Calculated properties

TaRh₂ (Cmmm, #65) by GAM → formation enthalpy -0.53 eV atom⁻¹